Simulation summary

| formula | space group | case | theory | work function [eV] |
|---|---|---|---|---|
| rock-salt YS | Fm-3m | (100) surface | DFT-r2SCAN | 2.25 |
| VMo5B4 | P4/m | (111) surface | DFT-r2SCAN | 4.73 |
| Cr2Se3 | P-31c | (11-20) surface | DFT-r2SCAN | 5.60 |
| Ca$_2$CoO$_3$ | #71 | (001)-oriented surface | r²SCAN+rVV10 | 2.56 |
| GdZrB$_4$ | #191 | (10$\bar{1}$3)-oriented surface | DFT-r2SCAN | 3.46 |
| Mg2Ag5 | C2/c | (221) surface | DFT-r2SCAN | 4.09 |
| Hf$_4$ZnN$_2$ | #63 | (130)-oriented surface | r²SCAN+rVV10 | 3.82 |
| TaRu$_2$ | #62 | (112)-oriented surface | r²SCAN+rVV10 | 4.23 |
| Sc4Bi3Se | R-3m | (01-18) surface | DFT-r2SCAN | 3.70 |
| BaMg$_5$Au$_3$ | #63 | (021)-oriented surface | DFT-r2SCAN | 3.34 |
| CaPdIn4 | Cmcm | (100) surface | r²SCAN+rVV10 | 4.13 |
| Na$_2$Pd$_6$B | #225 | (331)-oriented surface | DFT-r2SCAN | 4.00 |
| YbMg2Bi2 | P-3m1 | (11-21) surface | DFT-r2SCAN | 4.07 |
| La4ThSb5 | I4/m | (001) surface | DFT-PBEsol | 3.64 |
| Zr$_2$Ni$_6$Cu | #12 | (111)-oriented surface, NSP calculation | DFT-r2SCAN | 4.42 |
| Zr3RhO | Cmcm | (130) surface | r²SCAN+rVV10 | 3.86 |
| Cu$_2$ScTe$_3$ | #12 | (10$\bar{1}$)-oriented surface | r²SCAN+rVV10 | 5.11 |
| InSn$_2$S$_4$ | #12 | (001)-oriented surface | r²SCAN+rVV10 | 5.14 |
| Tm$_3$MgRh$_4$ | #166 | (01$\bar{1}$5)-oriented surface | DFT-r2SCAN | 3.65 |
| InGe$_2$Te$_3$ | #71 | (103)-oriented surface | r²SCAN+rVV10 | 4.34 |
| CaPd$_8$ | #139 | (411)-oriented surface | DFT-r2SCAN | 4.30 |
| Nb$_5$W$_3$ | #123 | (110)-oriented surface | DFT-r2SCAN | 4.60 |
| LaMg2Bi2 | P-3m1 | (10-11) surface | DFT-PBEsol | 3.52 |
| Cs$_6$HgO$_2$ | #162 | (10$\bar{1}$2)-oriented surface | r²SCAN+rVV10 | 1.71 |